## tetragonal RuHfSr₂O₆ (I4/m, tetragonal)
PBE results
density of electronic states g(E) within roughly 0.4 eV on either side of the Fermi level: 0.293 states/eV per atom
spin polarisation near the Fermi level: -71.36 %
largest on-site spin moment: 1.331 Bohr magnetons

## InAlAsP (P3m1)
r2SCAN results
V/N: 24 Å^3/atom

## W4Se7Te (Cm), neutral Se-on-W antisite (site 4 of 4), 24-atom cell, from the pure elements
PBE+D3(BJ) results
formation energy E_f: 4.0 eV

## Hf2ZrSe3Te3 (P3m1), neutral Hf vacancy (site 2 of 2), 36-atom cell
PBE+D3(BJ) results
average outward relaxation of the first-neighbor shell around the defect: 0.066 Å
maximum host-atom displacement: 0.362 Å